Computed values

With r2SCAN+rVV10, we obtain for Mo(CO)6 adsorbed on a full inhibitor layer of 2,2,6,6-tetramethyl-3,5-heptanedione (enol) (bound by Hthd + NH2* → C11H19O2* + NH3; 1.7 per nm²) on amorphous Si$_{3}$N$_{4}$ with 4.3×10¹⁴ cm⁻² NH$_{2}$ and 4.3×10¹⁴ cm⁻² NH (1.16 nm² supercell) (remark: not checked against measurements; one patch of a glass that a learned potential made; the slab has a lower form) a molecular adsorption energy (negative if bound) of -0.43 eV.
With optB88-vdW//r2SCAN+rVV10, we obtain for tricarbonyl(trimethylenemethane)ruthenium adsorbed on Si(100)-(2×1):H with one H per dimer atom (1.18 nm² supercell) (remark: not checked against measurements) a molecular adsorption energy (negative if bound) of -0.52 eV.
With optB88-vdW//r2SCAN+rVV10, we obtain for Ge2H6 adsorbed on Ge(100)-(2×1):H with one H per dimer atom (1.28 nm² supercell) (remark: not checked against measurements) a molecular adsorption energy (negative if bound) of -0.47 eV.
Calculations on Mo(CO)6 adsorbed on bare C54-TiSi2(001) (1.57 nm² cell) with rev-vdW-DF2//r2SCAN+rVV10 (remark: not checked against measurements; includes a rearrangement of the surface; the adsorbed molecule has a nearly broken bond; the slab has a lower form) yield a molecular adsorption energy (negative if bound) of -2.85 eV.
With HSE06-D3(BJ)//r2SCAN+rVV10, we obtain for Hf(NO3)4 adsorbed on methyl-terminated amorphous SiO$_{2}$ with residual OH (2.8 Si-CH$_{3}$ and 1.4 OH per nm²), a model of SiOCH (1.45 nm² supercell) (remark: not checked against measurements; one patch of a glass that a learned potential made; the slab may have a lower form) a molecular adsorption energy (negative if bound) of -0.98 eV.
With rev-vdW-DF2//r2SCAN+rVV10, we obtain for Mo(CO)6 adsorbed on a full inhibitor layer of aniline (bound by aniline + OH* → C6H6N* + H2O; 4.5 per nm²), less one molecule per cell, on amorphous Al$_{2}$O$_{3}$ with 7.2 OH per 100 Å² of surface (1.11 nm² supercell) (remark: not checked against measurements; one patch of a glass that a learned potential made; the slab has a lower form) a molecular adsorption energy (negative if bound) of -0.42 eV.
Calculations on tetrakis(dimethylamido)hafnium adsorbed on a full inhibitor layer of butanethiol (bound by BuSH + OH* → C4H9S* + H2O; 3.1 per nm²), less one molecule per cell, on amorphous Ta$_{2}$O$_{5}$ with 4.7 OH per 100 Å² of surface (1.27 nm² supercell) with ωB97M-V//r2SCAN+rVV10 (remark: not checked against measurements; one patch of a glass that a learned potential made; the slab has a lower form) yield a molecular adsorption energy (negative if bound) of -1.90 eV.
With r2SCAN+rVV10, we obtain for HfCl4 adsorbed on a full inhibitor layer of 1,2,4-triazole (bound by triazole → C2H2N3* + ½ H2; 5.4 per nm²) on clean Cu(111) (1.48 nm² supercell) (remark: not checked against measurements) a molecular adsorption energy (negative if bound) of -1.67 eV.
With r2SCAN+rVV10, we obtain for MoCl5 adsorbed on a full inhibitor layer of bis(dimethylamino)dimethylsilane (bound by SiMe2(NMe2)2 → SiC6H17N2* + ½ H2; 0.7 per nm²) on clean Co(0001) (1.47 nm² supercell) (remark: not checked against measurements; the inhibitors move aside, over an unknown barrier) a molecular adsorption energy (negative if bound) of -4.81 eV.
Calculations on SiH3(NSi2H6) adsorbed on a full inhibitor layer of aniline (bound by aniline → C6H6N* + ½ H2; 2.0 per nm²), less one molecule per cell, on clean W(110) (1.48 nm² supercell) with optB88-vdW//r2SCAN+rVV10 (remark: not checked against measurements) yield a molecular adsorption energy (negative if bound) of -4.93 eV.
Calculations on HfCl4 adsorbed on a full inhibitor layer of acetic acid (bound by AcOH + OH* → C2H3O2* + H2O; 3.4 per nm²), less one molecule per cell, on amorphous WO3 with 4.1 OH per nm² (a model of tungsten's native oxide) (1.46 nm² cell) with optB88-vdW//r2SCAN+rVV10 (remark: not checked against measurements; a structure isn't fully relaxed; one patch of a glass that a learned potential made) yield a molecular adsorption energy (negative if bound) of -1.42 eV.
Calculations on tetrakis(tert-butoxo)hafnium adsorbed on clean Mo(110) (1.54 nm² supercell) with RPBE//r2SCAN+rVV10 (remark: not checked against measurements) yield a molecular adsorption energy (negative if bound) of 1.74 eV.
Calculations on MoCl5 adsorbed on a full inhibitor layer of aniline (bound by aniline + OH* → C6H6N* + H2O; 4.2 per nm²) on amorphous HfO$_{2}$ with 6.7 OH per 100 Å² of surface (1.19 nm² supercell) with optB88-vdW//r2SCAN+rVV10 (remark: not checked against measurements; one patch of a glass that a learned potential made; the adsorbed precursor is ionized, so this holds only at about one per cell) yield a molecular adsorption energy (negative if bound) of -0.99 eV.
Calculations on MoCl5 adsorbed on a full inhibitor layer of acetylacetone (enol) (bound by Hacac → C5H7O2* + ½ H2; 2.4 per nm²) on clean Pt(111) (1.67 nm² supercell) with rev-vdW-DF2//r2SCAN+rVV10 (remark: not checked against measurements) yield a molecular adsorption energy (negative if bound) of -0.68 eV.
Calculations on bis(ethylcyclopentadienyl)ruthenium adsorbed on a full inhibitor layer of (dimethylamino)trimethylsilane (bound by SiMe3(NMe2) + H* → SiC3H9* + C2H7N; 3.0 per nm²), less one molecule per cell, on hydroxylated m-ZrO$_{2}$(-111) surface (4.5 bridging OH/nm²) (1.33 nm² supercell) with optB88-vdW//r2SCAN+rVV10 (remark: not checked against measurements) yield a molecular adsorption energy (negative if bound) of -1.20 eV.
Calculations on HfCl4 adsorbed on a full inhibitor layer of butylamine (bound by BuNH2 → C4H10N* + ½ H2; 2.5 per nm²) on clean Ru(0001) (1.57 nm² supercell) with r2SCAN+rVV10 (remark: not checked against measurements) yield a molecular adsorption energy (negative if bound) of -1.03 eV.